potassium palladium arsenide K2PdAs2 (Cmcm) | DFT-HSE06 | calculated direct gap E_g^dir 1.60 eV
HfP2O6F2 (P-3m1) | DFT-HSE06 | calculated direct gap E_g^dir 6.73 eV
Ni2B3S3 (R-3) | DFT-PBE | mass density 4.00 g/cm^3 | energy relative to competing phases 470 meV atom⁻¹ | cohesive energy (E_coh) 4.59 eV per atom | electronic DOS g(E_F) 0.23 per eV per atom
NiGeO3 (R3c) | r2SCAN+U | volume per atom 9 Å³/atom
Cu2BeI4 (I-4) | r2SCAN+rVV10 | mass density 5.41 g/cm^3 | energy relative to competing phases 18 meV atom⁻¹ | cohesive energy (E_coh) 2.94 eV per atom
Be5Si5C6N2 (P3m1) | DFT-r2SCAN | volume per atom 9 Å³/atom
cesium tin iodide CsSn2I5 (Cmmm) | r2SCAN+rVV10 | mass density 4.72 g/cm^3 | energy relative to competing phases 42 meV atom⁻¹ | cohesive energy (E_coh) 2.69 eV per atom
Sc5Hf5Ni9 intermetallic (I-4) | DFT-r2SCAN | mass density 8.81 g/cm^3 | energy relative to competing phases 80 meV atom⁻¹ | cohesive energy (E_coh) 5.32 eV per atom | electronic DOS g(E_F) 0.57 per eV per atom
LiPN2 (Pna2_1) | an optimally tuned hybrid (PBE-based) | calculated direct–fundamental bandgap difference (optimally tuned hybrid functional) 0.31 eV | tuned fraction of short-range exact exchange 27.7 % | spread of the WF selected for tuning 1.97 Å²
WNi2Ir intermetallic (I-4m2) | DFT-PBE | volume per atom 13 Å³/atom
TmTi3Bi4 intermetallic (Fmmm) | DFT-PBEsol (remark: 4f moments left out) | net magnetic moment μ 0.0 μB per atom
molybdenum beryllium phosphide MoBeP (Pnma) | DFT-r2SCAN | volume per atom 12 Å³/atom
potassium iron fluoride K3Fe5F15 (Pbam) | r2SCAN+U+rVV10 | mass density 3.56 g/cm^3 | energy relative to competing phases 13 meV atom⁻¹ | electronic DOS g(E_F) 0.16 per eV per atom
Ru2VGe (Fm-3m) | DFT-PBE | volume per atom 14 Å³/atom
nickel cobalt platinum oxide NiCoPt2O6 (R3) | r2SCAN+U | shear modulus G 91 GPa | elastic modulus (E) 240 GPa
silver iron oxide Ag2FeO4 (Fddd) | DFT-PBE | ΔH_f -0.6 eV per atom